Simulation summary

formula & space group & case & theory & remark & result \\
\hline
6-layer stack of BN in Ab Bc Ca Ab Ca Bc stacking & - & sites lettered from the bottom, anions in capitals & optB86b-vdW & not checked against measurements & mean electrostatic potential at the atomic positions in layer 2 referenced to that in layer 1 (bottom layer counted first) 163.1 mV; mean electrostatic potential at the atomic positions in layer 3 referenced to that in layer 2 (bottom layer counted first) 147.4 mV; mean electrostatic potential at the atomic positions in layer 4 referenced to that in layer 3 (bottom layer counted first) 140.1 mV; mean electrostatic potential at the atomic positions in layer 5 referenced to that in layer 4 (bottom layer counted first) -141.1 mV; mean electrostatic potential at the atomic positions in layer 6 referenced to that in layer 5 (bottom layer counted first) -163.3 mV \\
aluminum nitride & P6_3mc, no. 186 & aluminum recoil atom, wurtzite structure, bonded to 4 N, 192-atom cell at 0 K, kicked about 3° off [000-1], 69° from pointing at a bonded neighbour, on a line that passes 0.2 Å from the N atom 3.1 Å ahead, one trajectory after a recoil of 106 eV & r2SCAN molecular dynamics & - & residual Al vacancy count 1; residual N vacancy count 0.00; number of displaced atoms remaining (interstitial, off-site or antisite) 2; N_repl (same-species replacements) 1; final displacement of the primary knock-on atom 4.8 Å \\